First-principles data

Q: What does r²SCAN+rVV10 with HSE06 band edges give for cubic KBr(100) grown on wurtzite-stannite Cu2MgSiSe4(010)?
A: The valence-band offset (KBr minus Cu2MgSiSe4) is -1.68 eV and the conduction-band offset (KBr minus Cu2MgSiSe4) is 1.72 eV.

Task: estimate the r²SCAN+rVV10 result for the cubic InP(111)B/hexagonal CdS(0001)A interface.
Answer: interfacial work of separation 1.99 J/m^2, minimum atom–atom distance between film and substrate 2.54 angstrom and interface dipole 0.322 eV

Q: What does r²SCAN+rVV10 with HSE06 band edges give for cubic LiCl(100) grown on orthorhombic Sr2SnS4(100)?
A: The valence-band offset (LiCl minus Sr2SnS4) is -1.96 eV and the conduction-band offset (LiCl minus Sr2SnS4) is 2.34 eV.

Task: estimate the r²SCAN+rVV10 result for a PbFI/ZrSeS heterobilayer.
Answer: interfacial binding energy (E_b) 11.2 meV Å⁻², van der Waals gap 3.56 angstrom and interface dipole -0.144 eV

Task: estimate the r²SCAN result for Be2CuNi3Zn (space group No. 107).
Answer: ΔH_f -0.31 eV atom⁻¹

Q: What does r²SCAN+rVV10 with HSE06 band edges give for ε-GaSe(0001) grown on tetragonal Bi2O2Se(112), coincidence cell 2?
A: The valence-band offset (GaSe minus Bi2O2Se) is -0.251 eV and the conduction-band offset (GaSe minus Bi2O2Se) is 0.581 eV.

Q: What does r²SCAN give for Be2HfF8 (space group I41/acd)?
A: The net magnetization is 0.00 μB/atom.

Task: estimate the r²SCAN+rVV10 with HSE06 band edges result for monoclinic Zn2V2O7(110) grown on triclinic HfZrO4(110) [baddeleyite (110)].
Answer: valence-band offset (Zn2V2O7 minus HfZrO4) -0.389 eV and conduction-band offset (Zn2V2O7 minus HfZrO4) -2.31 eV